Task: estimate the r2SCAN meta-GGA result for Zr$_{8}$Co$_{6}$PdPt (P2/m, no. 10).
Answer: formation enthalpy -0.4 eV/atom

Task: estimate the r2SCAN meta-GGA result for InB$_{3}$N$_{3}$P (Amm2, no. 38).
Answer: formation enthalpy -0.4 eV/atom

Q: What does DFT (PBEsol) give for Sc$_{2}$Te (P6$_{3}$mc, no. 186)?
A: The formation enthalpy is -0.6 eV/atom.

Task: estimate the DFT (PBEsol) result for RbNaCu$_{4}$Cl$_{4}$I$_{2}$ (Pm, no. 6).
Answer: formation enthalpy -0.9 eV/atom

Task: estimate the rev-vdW-DF2 result for Lu3ZrAs4 (Cmmm).
Answer: formation enthalpy -1.4 eV/atom

Q: What does r2SCAN+D3(BJ) give for C$_{10}$H$_{10}$Au$_{2}$Cl$_{2}$N$_{2}$S$_{2}$ (P$\bar{1}$, no. 2)?
A: The formation enthalpy is -0.1 eV/atom.

Q: What does OFR2 give for AgMnS$_{2}$ (R3m, no. 160) (remark: doubtful: it includes the strain energy of another functional's geometry)?
A: The formation enthalpy is -0.5 eV/atom.

Q: What does r2SCAN meta-GGA give for Cd$_{2}$Pb$_{2}$Se$_{3}$Te (P3m1, no. 156)?
A: The formation enthalpy is -0.5 eV/atom.

Q: What does r2SCAN+D3(BJ) give for CCl$_{3}$F$_{3}$Ge (C2/m, no. 12)?
A: The formation enthalpy is -1.4 eV/atom.

Task: estimate the DFT (PBEsol) result for Ni$_{2}$AgCuIn$_{8}$ (P422, no. 89).
Answer: formation enthalpy -0.1 eV/atom

Q: What does r2SCAN+D3(BJ) give for C$_{42}$H$_{24}$N$_{16}$O$_{2}$ (P$\bar{1}$, no. 2)?
A: The formation enthalpy is 0.1 eV/atom.

Task: estimate the DFT-LDA result for PtCu5 (P4/mmm).
Answer: formation enthalpy 0.0 eV/atom

Task: estimate the DFT-LDA result for WZnSi$_{2}$ (I$\bar{4}$m2, no. 119).
Answer: formation enthalpy 0.2 eV/atom

Q: What does HSE06 hybrid DFT give for Nb$_{4}$FeIr$_{3}$ (I4/mmm, no. 139)?
A: The formation enthalpy is -0.3 eV/atom.

Q: What does r2SCAN+D3(BJ) give for RuBi$_{4}$Cl$_{2}$ (I4/m, no. 87)?
A: The formation enthalpy is -0.4 eV/atom.

Task: estimate the PET-OMAD-S (machine-learned potential) result for Sn2Cd3Se2Te3 (Imm2).
Answer: formation enthalpy -0.3 eV/atom

Task: estimate the r2SCAN meta-GGA result for BaSr$_{2}$O$_{3}$ (C2/m, no. 12).
Answer: formation enthalpy -2.9 eV/atom

Q: What does TPSS give for TaNbSbO$_{7}$F (Amm2, no. 38) (remark: doubtful: it includes the strain energy of another functional's geometry)?
A: The formation enthalpy is -2.4 eV/atom.

Task: estimate the HSE06 hybrid DFT result for Na2AlGaTe4 (Pc).
Answer: formation enthalpy -0.8 eV/atom

Q: What does SCAN give for HfZrAl$_{4}$ (F$\bar{4}$3m, no. 216)?
A: The formation enthalpy is -0.5 eV/atom.

Q: What does PET-OMat-S (machine-learned potential) give for In6P3AsSb2 (P3m1)?
A: The formation enthalpy is -0.1 eV/atom.

Task: estimate the HSE06 hybrid DFT result for C15 LaFe$_{2}$.
Answer: formation enthalpy 0.2 eV/atom

Q: What does mBEEF give for B$_{4}$NP$_{2}$Sb (P3m1, no. 156)?
A: The formation enthalpy is 0.1 eV/atom.

Task: estimate the r2SCAN meta-GGA result for Hg$_{2}$Zn$_{3}$SSe$_{4}$ (R3m, no. 160).
Answer: formation enthalpy -0.6 eV/atom